DFT results

crystal; space group; system; method; remark; result
monoclinic PbAs; No. 12; uniaxial strain ε = -4.5% along [001]; r2SCAN-L; -; density of states within about 0.4 eV of the Fermi level 0.192 states/eV per atom
orthorhombic CF4; No. 43; -; rev-vdW-DF2; -; formation energy -1.86 eV per atom
tetragonal Ir2SrP2; No. 139; uniaxial strain ε = +3% along [110]; optB86b-vdW; -; "density of states within about 0.2 eV of the Fermi level 0.433 states/eV per atom; energy relative to the unstrained cell 12.31 meV/atom; uniaxial stress, positive in tension 7.049 GPa"
rhombohedral Al2Cr5CN2; No. 166; -; r2SCAN meta-GGA; not the ground state; "density of states within about 0.2 eV of the Fermi level 0.366 states/eV per atom; spin polarisation near the Fermi level -19.14 %; largest spin moment on one atom 2.530 μB"